DFT-r2SCAN predicts that the neutral Vac(Rh) defect in Rh-Bi compound RhBi4 in C2/m (Rh-rich limit, 30-atom supercell) has a formation energy of 1.10 eV.
DFT-r2SCAN predicts that a neutral Al-on-Sc antisite (6-fold site) in Sc3AlO6 in C2/m (40-atom cell, from the pure elements) (remark: doubtful) has a formation energy of 1.26 eV.